DFT results

WC run on Cr2NiAu [P4/mmm] finished: N(E) within ~0.4 eV of EF = 1.043 states/eV per atom, max. atomic spin moment ms = 2.053 Bohr magnetons
DFT (r2SCAN) run on MgCdRh8Zn4Si2 [I4/mmm] finished: N(E) within ~0.4 eV of EF = 0.313 states/eV per atom
r²SCAN+rVV10 run on Mg5Pt6Al [Immm] finished: N(E) within ~0.4 eV of EF = 0.213 states/eV per atom
r²SCAN+rVV10 run on Ta4MoSSe9 [R3m] finished: N(E) within ~0.4 eV of EF = 0.511 states/eV per atom
r²SCAN+SOC run on Ba5ZnCd5 [Amm2], +2% biaxial strain in the (001) plane finished: N(E) within ~0.4 eV of EF = 0.866 states/eV per atom
DFT (r2SCAN) run on TiIrGe [Pnma] finished: N(E) within ~0.4 eV of EF = 0.642 states/eV per atom, modulus of rigidity (Hill average) = 82.25 GPa, Hill Young's modulus EH = 217.7 GPa, ν_VRH = 0.323, polycrystalline longitudinal elastic wave velocity vl = 5.264 km s⁻¹, S-wave velocity of the polycrystalline material = 2.690 km s⁻¹
r²SCAN+SOC run on Sc8Pt4Cu2ZnCd [P2/m], -2.4% biaxial strain in the (001) plane, other dimensions held finished: N(E) within ~0.4 eV of EF = 0.546 states/eV per atom
DFT (r2SCAN) run on HfScCu2Si2 [P21/m], +2.4% biaxial strain in the (100) plane finished: N(E) within ~0.4 eV of EF = 0.415 states/eV per atom, half-trace of the in-plane stress tensor (compression negative) = 6.593 GPa
TM run on FePt5 [P4/mmm], spins up-up-down finished: N(E) within ~0.4 eV of EF = 1.210 states/eV per atom, spin polarization near EF = -1.57 %, max. atomic spin moment ms = 3.043 Bohr magnetons, relative energy ΔE (FM start = 0) = 89.92 meV per Fe atom
DFT (PBEsol) run on PtIn2 [I4/mcm], on the lattice of RhIn2 finished: N(E) within ~0.4 eV of EF = 0.443 states/eV per atom, elastic tensor component C11 = 163.3 GPa, elastic tensor component C12 = 123.9 GPa, elastic tensor component C13 = 121.7 GPa, elastic tensor component C33 = 96.81 GPa, elastic tensor component C44 = 42.12 GPa
WC run on Sc3As2Te [P63/mmc] finished: N(E) within ~0.4 eV of EF = 0.319 states/eV per atom
DFT (r2SCAN) run on HfNb2Pd15Si3 [Cmmm], +1.6% uniaxial strain along [010], other dimensions held finished: N(E) within ~0.4 eV of EF = 0.604 states/eV per atom, total energy per atom referenced to zero strain = 3.375 meV/atom, uniaxial stress σ (positive in tension) = 4.269 GPa
hybrid DFT (HSE06) run on Zr4Pt2NiPd [P1] finished: N(E) within ~0.4 eV of EF = 0.599 states/eV per atom
WC run on MnPt7 [R-3m] (remark: doubtful) finished: N(E) within ~0.4 eV of EF = 1.048 states/eV per atom
mBEEF run on HfZr3Pb2As2 [P-6m2] finished: N(E) within ~0.4 eV of EF = 0.665 states/eV per atom
hybrid DFT (HSE06) run on Zr4Ag3Pd5Sn4 [P-43m] finished: N(E) within ~0.4 eV of EF = 0.262 states/eV per atom